Q: What does HSE06 give for orthorhombic AlH₆MgRb in Imma?
A: The computed least direct gap is 4.20 eV and the computed band gap with spin-orbit coupling is 4.20 eV.

Task: estimate the r2SCAN result for hexagonal Cu₄NiY in P6̄m2.
Answer: states at the Fermi level 0.53 per eV per atom

Task: estimate the r2SCAN result for monoclinic BrC₂Pu₂ in C2/c.
Answer: states at the Fermi level 0.78 per eV per atom

Task: estimate the r2SCAN+rVV10 result for Tl3RhPa2Se6 in C2/m.
Answer: states at the Fermi level 0.38 per eV per atom

Q: What does r2SCAN+rVV10 give for rhombohedral C₁₅H₂₄Cl₂FeN₂₄O₈ in R3?
A: The volume is 9.6 Å³ per atom.

Task: estimate the r2SCAN result for AgAu5 in Amm2.
Answer: absorption of a small sphere in water (400 to 700 nm) 32 μm²/μm³ and absorption of a small sphere in water (700 to 1350 nm) 0.97 μm²/μm³

Q: What does r2SCAN give for hexagonal NiPY in P6₃/mmc?
A: The mean Bader basin volume (Y) is 14.5 Å³, the mean Bader basin volume (Ni) is 15.2 Å³ and the mean Bader basin volume (P) is 20.8 Å³.

Q: What does r2SCAN+rVV10 give for Tl5In2GaSe8 in P-42m?
A: The field gradient Vzz (Ga) is -1.82 ×10²¹ V/m², the field gradient's asymmetry (Ga) is 0.00, the quadrupole coupling size (Ga) is 7.53 MHz and the highest NQR line (Ga) is 3.76 MHz.